Calculated properties

Crystal; Case; Functional; Remark; Stable charge with the Fermi level at the VBM of 4H-SiC [e]; Stable charge with the Fermi level at the CBM of 4H-SiC [e]
SiO2/4H-SiC(1-100) interface with one nearby C atom replaced by Si; 5.6 Å into the 4H-SiC from interface 2, at a site bonded to 4 Si; TASK; "one site in one model; shallow levels aren't counted"; 1; 0.00